Computed values

When tetragonal intermetallic Ru2HfIn in P4/mmm, #123 is calculated with r²SCAN, the L* (CIELAB colour) is 73, the CIELAB red-green coordinate a* is 0.00, the CIELAB yellow-blue coordinate b* is -1 and the chroma in the CIE L*a*b* colour space is 1.

We ran r²SCAN on La3Ni4As4 in Immm and found that its L* (CIELAB colour) is 72, its CIELAB red-green coordinate a* is 0.00, its CIELAB yellow-blue coordinate b* is 5 and its chroma in the CIE L*a*b* colour space is 5.

We ran r²SCAN on Mg6PdIn5 in Cmmm and found that its L* (CIELAB colour) is 91, its CIELAB red-green coordinate a* is -3, its CIELAB yellow-blue coordinate b* is 0.00 and its chroma in the CIE L*a*b* colour space is 3.

We ran r²SCAN on tetragonal Y2Ni4Ge3Si in P-4m2, #115 and found that its L* (CIELAB colour) is 72, its CIELAB red-green coordinate a* is 6, its CIELAB yellow-blue coordinate b* is 3 and its chroma in the CIE L*a*b* colour space is 7.

When YbRh3B2 in P6/mmm is calculated with r²SCAN, the L* (CIELAB colour) is 76, the CIELAB red-green coordinate a* is 0.00, the CIELAB yellow-blue coordinate b* is 7 and the chroma in the CIE L*a*b* colour space is 7.

When monoclinic intermetallic Sc4Pt2Zn5 in P2/m, #10 is calculated with r²SCAN, the L* (CIELAB colour) is 78, the CIELAB red-green coordinate a* is 5, the CIELAB yellow-blue coordinate b* is 7 and the chroma in the CIE L*a*b* colour space is 9.

When PdAu2Ga8 in C2/m is calculated with r²SCAN, the L* (CIELAB colour) is 89, the CIELAB red-green coordinate a* is 2, the CIELAB yellow-blue coordinate b* is 2 and the chroma in the CIE L*a*b* colour space is 3.

We ran r²SCAN on hexagonal Zr2CoPTe in P63/mmc, #194 and found that its L* (CIELAB colour) is 73, its CIELAB red-green coordinate a* is -1, its CIELAB yellow-blue coordinate b* is -5 and its chroma in the CIE L*a*b* colour space is 5.